Computed values

Al1 In1 N2 (Pna21, orthorhombic) by r2SCAN+rVV10 -> compression modulus 177 GPa
Bi1 Sb1 Te3 (P3m1, trigonal) by r2SCAN+rVV10 -> compression modulus 29 GPa
Ba1 Li2 Mg6 O20 Ti6 (R-3, rhombohedral) by r2SCAN+U -> compression modulus 129 GPa
PbO2 (lead dioxide) (Pbcn, orthorhombic) by DFT (r2SCAN) -> compression modulus 124 GPa [measured: PbO2 (P42/mnm): bulk modulus = 170 GPa]
Cu6 Ga4 La1 O24 Rh4 Y1 (P2/m, monoclinic) by DFT (r2SCAN) -> compression modulus 228 GPa
Th2RhCu2 (Cmcm) by DFT (PBEsol) -> compression modulus 116 GPa
Ba2SiS4 (barium thiosilicate) (Pnma, orthorhombic) by r2SCAN+rVV10 -> compression modulus 42 GPa
Li4Zn27TeO32 (P-4) by DFT (r2SCAN) -> compression modulus 116 GPa
ZrN (zirconium nitride) (P63/mmc, hexagonal) by DFT (r2SCAN) -> compression modulus 258 GPa [measured: ZrN (Fm-3m): bulk modulus = 248 GPa]
S1 Te3 Ti2 (C2/m, monoclinic) by r2SCAN+rVV10 -> compression modulus 28 GPa
Ga3 Ge4 Ni4 (R3m, rhombohedral) by DFT-LDA -> compression modulus 138 GPa
Au2 B1 Mg3 Pt3 (C2/m, monoclinic) by DFT (r2SCAN) -> compression modulus 135 GPa
La1 Mn8 O48 Se8 Sr7 (P1, triclinic) by r2SCAN+U -> compression modulus 121 GPa
In1 Sc1 Se2 (P63/mmc, hexagonal) by DFT (r2SCAN) -> compression modulus 45 GPa
Ni1 O1 Re1 Ti3 V1 (I41md, tetragonal) by DFT (r2SCAN) -> compression modulus 207 GPa
C1 F2 O4 S1 (Cmm2, orthorhombic) by r2SCAN+rVV10 -> compression modulus 11 GPa